As4Ga2In3Sb [R3m], (0001)-plane biaxial strain: +2%, cell clamped out of plane
functional: MACE-MPA-0 (machine-learned potential)
energy relative to the unstrained cell: 7.690 meV/atom
mean in-plane stress, positive in tension: 2.073 GPa

Al2GaN4Sc [Cmmm], uniaxially strained by +0.75% along [100]
functional: PET-OMAD-S (machine-learned potential)
energy relative to the unstrained cell: 0.660 meV/atom
uniaxial stress, positive in tension: 2.899 GPa

KNbO3 [Amm2], -0.8% biaxial strain in the (010) plane
functional: DFT (r2SCAN)
energy relative to the unstrained cell: 1.794 meV/atom
mean in-plane stress, positive in tension: -2.819 GPa

Pb3S2Se4Sn3 [P-3m1], uniaxially strained by +2.25% along [1-100]
functional: PET-OMAD-S (machine-learned potential)
energy relative to the unstrained cell: 1.666 meV/atom
uniaxial stress, positive in tension: 0.919 GPa

sinoite (N2OSi2), uniaxially strained by -0.5% along [001]
functional: DFT (PBEsol)
energy relative to the unstrained cell: 0.321 meV/atom
uniaxial stress, positive in tension: -1.491 GPa

Ac2Lu2STe5 [Cm], -1.6% (010) biaxial strain
functional: PET-MAD-S 1.6 (machine-learned potential)
energy relative to the unstrained cell: 5.471 meV/atom
mean in-plane stress, positive in tension: -1.688 GPa

MoNbP3V [R3], +0.8% (0001) biaxial strain
functional: SevenNet-0 (machine-learned potential)
energy relative to the unstrained cell: 1.006 meV/atom
mean in-plane stress, positive in tension: 1.338 GPa

Cu2ZnSiSe2Te2 [Fmm2], -2% uniaxial strain along [001]
functional: LDA+U
energy relative to the unstrained cell: 1.424 meV/atom
uniaxial stress, positive in tension: -0.966 GPa